3 W atoms clustered on an α-cristobalite SiO2(101) surface having 4.9 single surface hydroxyls (one OH per Si) per nm² by r²SCAN+rVV10 (remark: this method missed its lab check; reactions weren't searched for, so a lower one may exist) => energy of a form that breaks surface bonds, relative to the lowest intact form -2.32 eV
Si2H6 adsorbed on bare amorphous InGaZnO4, coverage 0.86 per nm², reacted: split into SiOH3 (with O from the surface, unbound) and SiH3 (on O), 1 Si-Si bond opened by RPBE-D3//r²SCAN+rVV10 (remark: not checked against measurements; one small patch, and a learned potential made the glass; other products may be lower) => reactive adsorption energy from the gas (negative if exothermic) -2.48 eV
fluorinated (110) surface of rutile SnO2 bearing 9.3 F atoms per nm², reaction Sn* + 4 F* + 2 Hhfac(g) → Sn vacancy + SnF2(hfac)2(g) + 2 HF(g) at a top Sn atom (originally bonded to 5 O and 1 F), 1.29 nm² surface cell by HSE06-D3(BJ)//r²SCAN+rVV10 (remark: r2SCAN+rVV10 missed its lab check on which materials etch; sensitive to the slab's thickness) => overall reaction energy per atom removed 5.06 eV
HfO2 in Pca21, Al on Hf's site next to a vacancy of O, in its lowest form at each charge by HSE06 hybrid DFT (remark: not checked against measurements) => transition level above valence band (0/-1) 4.42 eV, pressure coefficient of the transition level's height above the valence band (0/-1) 6 meV/GPa, pressure coefficient of the transition level's depth below the conduction band (0/-1) 3 meV/GPa